## Sc6PdSi2 (P-62m), (10-10) surface, 18.9 Å film
MS1 results
near-Fermi-level density of states (DOS, window half-width ≈ 0.2 eV): 1.275 states/eV per atom

## Sc4LiAg3Se8 (I-4)
PBEsol results
formation energy per atom: -1.20 eV per atom

## Hf4Zr4CN (C2/m)
PBEsol results
theoretical density: 10.04 g/cm^3
average distance from each atom to its closest neighbor: 2.604 Å
cell parameter a: 21.44 Å
b lattice parameter: 3.194 Å
lattice parameter c: 5.522 Å
lattice angle β of the conventional cell: 104.9 degrees

## Zr2PdAl(1 1 0) surface (P4/mmm), 8.5 Å thick layer
HSE12s results
calculated energy band gap: 0.00 eV

## ordered In0.5Ga0.5Se0.75Te0.25 (Pm), neutral V(Se) (site 2 of 6), 32-atom host supercell
r²SCAN+D3(BJ) results
mean outward NN displacement Δr around the defect: -0.250 Å
largest displacement of a host atom: 0.382 Å

## Mg3Ga(1 1 1) surface (Pm-3m), 7.5 Å thick layer
HSE06 results
remark: doubtful: it includes the strain energy of another functional's geometry
surface energy γ: 0.59 J/m2

## ordered KSbS0.5Te1.5 (P1)
HSE06 results
theoretical density: 3.927 g/cm^3
average distance from each atom to its closest neighbor: 2.814 Å
cell parameter a: 6.672 Å
b lattice parameter: 7.055 Å
lattice parameter c: 7.599 Å
average distance from Te to its 2 nearest neighbors: 2.929 Å

## CaAl4(1 0 0) surface (I4/mmm), 8.6 Å thick layer
r²SCAN+D4 results
remark: doubtful: it includes the strain energy of another functional's geometry
surface energy γ: 0.96 J/m2